Sn2Ca2AsP in No. 99
functional: HSE06
computed bandgap: 0.00 eV

vanadium digermanide (VGe2) in No. 140
functional: r²SCAN
computed bandgap: 0.00 eV

Rb2BrF6 in C2/m
functional: HSE06
computed bandgap: 2.34 eV

PuThNa2F8 in No. 119
functional: HSE06
computed bandgap: 0.80 eV

InFeBa2O6 in No. 225
functional: r2SCAN+U
computed bandgap: 0.00 eV

Pd7La3Ge2 in No. 139
functional: r²SCAN
computed bandgap: 0.00 eV

RhCmO3 in No. 62
functional: r²SCAN
computed bandgap: 0.97 eV

GaNiSc2 in No. 123
functional: r²SCAN
computed bandgap: 0.00 eV